DFT results

| Formula | Theory | Remark | dTS(I-Si), breaking bond [angstrom] | Rigid-slab imaginary frequency at the first-order saddle point, given as a positive number [1/cm] | Total net Bader charge of the adsorbed species in the TS geometry [e] | ΔE_ZPE‡ for the forward reaction [eV] |
|---|---|---|---|---|---|---|
| I atom transfer from adsorbed SiHI3 to the Si-terminated NbSi2(10-12) surface, leaving SiHI2* | rev-vdW-DF2 | the barrier may be too low, as DFT didn't follow the whole path | 3.15 | 45 | -0.72 | -0.02 |